Computed values

low-density a-InGaZnO4 (ρ = 5.53 g/cm³), O atom (of a hydroxyl; neighbours In at 2.18 Å (which has 5 O), In at 2.30 Å (5 O), In at 2.35 Å (6 O); H at 0.977 Å; 0.98 Å from the defect) at interstitial H (charge +1; as a hydroxyl; nearest metals In at 2.6 Å, In at 2.6 Å, In at 2.7 Å, Ga at 2.8 Å and Ga at 2.8 Å), smeared by 1 eV, energy axis anchored to the peak position measured for ZnO | r²SCAN with a full core hole (remark: such values missed their lab check; a learned potential made the glass; includes a lasting rearrangement of the glass) | oxygen K-edge photoabsorption onset (defined by σ reaching 0.25 Mb) 533.24 eV | spectral centroid E_c of the oxygen K-edge absorption in the range 528 to 548 eV 539.20 eV | position of the 1st of 3 absorption peaks at the O K edge 536.1 eV | position of the 2nd of 3 oxygen K-edge absorption peaks 538.6 eV | E_peak (O K-edge absorption, peak 3 of 3) 546.6 eV
amorphous Ga-Zn-O with Ga:Zn = 1:1, O atom (neighbours Ga at 1.88 Å (which has 5 O), Ga at 1.89 Å (4 O), Zn at 1.95 Å (5 O), Zn at 2.47 Å (5 O)), sample 7, generated by quenching, no defect introduced, smeared by 1 eV, energy axis anchored to the peak position measured for ZnO | r²SCAN with half a core hole (remark: such values missed their lab check; a learned potential made the glass) | oxygen K-edge photoabsorption onset (defined by σ reaching 0.25 Mb) 532.26 eV | spectral centroid E_c of the oxygen K-edge absorption in the range 528 to 548 eV 539.43 eV | position of the 1st of 2 absorption peaks at the O K edge 534.6 eV | position of the 2nd of 2 oxygen K-edge absorption peaks 540.3 eV
amorphous In-Ga oxide (In:Ga = 1:5), O atom (neighbours Ga at 1.88 Å (which has 4 O), Ga at 1.98 Å (6 O), Ga at 2.00 Å (5 O), Ga at 2.30 Å (5 O)), defect-free, quenched sample 1, 1 eV broadening, energy scale calibrated to ZnO's measured peak | LAK with a full core hole on r²SCAN geometries (remark: such values missed their lab check; a learned potential made the glass) | oxygen K-edge photoabsorption onset (defined by σ reaching 0.25 Mb) 532.87 eV | spectral centroid E_c of the oxygen K-edge absorption in the range 528 to 548 eV 538.51 eV | position of the 1st of 3 absorption peaks at the O K edge 535.3 eV | position of the 2nd of 3 oxygen K-edge absorption peaks 537.7 eV | E_peak (O K-edge absorption, peak 3 of 3) 539.7 eV
amorphous In-Ga-O with In:Ga = 2:1, O atom (neighbours In at 2.15 Å (which has 5 O), In at 2.21 Å (5 O), In at 2.22 Å (5 O), In at 2.38 Å (6 O); 2.33 Å from the defect) at an O vacancy (charge 0; the missing O was bonded to 2 In and 1 Ga; nearest metals Ga at 1.6 Å, In at 2.0 Å, In at 2.6 Å, In at 3.1 Å and In at 3.4 Å), smeared by 1 eV, energy axis anchored to the peak position measured for ZnO | r²SCAN with a full core hole (remark: such values missed their lab check; a learned potential made the glass) | oxygen K-edge photoabsorption onset (defined by σ reaching 0.25 Mb) 531.34 eV | spectral centroid E_c of the oxygen K-edge absorption in the range 528 to 548 eV 537.79 eV | position of the 1st of 3 absorption peaks at the O K edge 533.0 eV | position of the 2nd of 3 oxygen K-edge absorption peaks 538.9 eV | E_peak (O K-edge absorption, peak 3 of 3) 541.8 eV